Computed values

| formula | space group | case | functional | remark | number of surviving Si vacancies | residual misplaced atom count (interstitial, shifted or anti-site) | number of atoms that replaced another atom of the same element | final distance of the primary recoil atom from its original lattice site [angstrom] |
|---|---|---|---|---|---|---|---|---|
| Si | Fd-3m | lattice Si atom given an initial recoil energy, bonded to 4 Si, 144-atom cell at 0 K, kicked along [-0.33 -0.95 -1], 49° from pointing at a bonded neighbour, on a line that passes 0.9 Å from the Si atom 3.7 Å ahead, one trajectory after a recoil of 11.9 eV | r2SCAN molecular dynamics | from the last frame, without relaxing | 1 | 1 | 1 | 4.8 |